Compound; Space group; Functional; Remark; Bulk modulus [GPa]
PdO2; R-3m; MACE-MPA-0+D3(BJ) (machine-learned potential); -; 71
CGa2Ti6; Fm-3m; PBEsol; -; 140
As4MnRu; P2/m; r2SCAN; doubtful; 110
Ni2PtAg3Bi6; R-3; PET-OMat-S (machine-learned potential); -; 66
O4SiTi; P63mc; PBEsol; -; 117
AgBiCa; F-43m; PET-OMAD-S (machine-learned potential); -; 47
Cs2Li2O4Sn; C2/m; PBEsol; -; 66
FeMnPt; Imm2; PBEsol; not the ground state; 120
Al2BeN4Si; I-42m; PET-OMat-S (machine-learned potential); -; 204
CuInTi2; P4/mmm; HSE06; -; 114
MoPt2Ag; P4/mmm; EAM (force field); -; 156
InRh2Ta2; I4/mmm; PBEsol; -; 185